First-principles data

a-InGaZnO4 obtained at a quenching rate of 3 K ps⁻¹, In atom (with a share of the trapped electrons; neighbours O at 2.19, 2.19, 2.37 and 2.38 Å; nearest metal Ga at 2.64 Å; 4.89 Å from the defect) at an O vacancy holding one H (charge -1; as H on metal; the missing O was bonded to 1 In, 1 Ga and 1 Zn; nearest metals Zn at 1.7 Å, In at 2.0 Å, Ga at 2.6 Å, Ga at 3.4 Å and Ga at 3.6 Å); r2SCAN (remark: not checked against measurements; a learned potential made the glass; metals trap two of the electrons, and in HSE06 such forms are almost never as stable as charge +1; without the cell's charged background, about 0.2 eV higher per unit of positive charge; with the core hole its sign may differ); initial-state chemical shift of the In 1s binding energy from its mean in the defect-free film 0.26 eV; initial-state In 1s core-level binding energy shift relative to the same atom in the defect-free structure -0.07 eV